First-principles data

According to AM05, a film, in (11$\bar{2}$0) orientation, of TiS (about 11 Å thick, with tellurium in place of the outermost sulfur) has an E$_{vac}$ − E$_F$ of 3.6 eV. At the vdW-DF-cx level, the (100) surface of TaNbCTe (space group Imm2) (4.8 Å film) shows an E$_{vac}$ − E$_F$ of 4.0 eV. According to DFT-PBEsol, a (110)-oriented surface of CoCuAl (space group F$\bar{4}$3m) (3.9-Å-thick slab) has an E$_{vac}$ − E$_F$ of 4.4 eV. At the DFT-r2SCAN level, a (001)-oriented surface of WC (space group Cmcm) (8.9-Å-thick slab) shows an E$_{vac}$ − E$_F$ of 4.6 eV. In the lab, WC (P-6m2) shows a work function of 3.7 eV. At the DFT-PBE level, the (001) surface of Ru2Al3 (space group I4/mmm) (7.2 Å film) shows an E$_{vac}$ − E$_F$ of 3.4 eV. At the DFT (LDA) level, a (001)-oriented surface of TiAl (space group C2/m) (4.3-Å-thick slab) shows an E$_{vac}$ − E$_F$ of 4.0 eV. At the revPBE level, the (110) surface of TiPtSi (space group F-43m) (6.3 Å film) shows an E$_{vac}$ − E$_F$ of 4.0 eV. At the DFT-PBE level, a (100)-oriented surface of TiTaSi$_2$ (space group Immm) (3.6-Å-thick slab) shows an E$_{vac}$ − E$_F$ of 3.7 eV.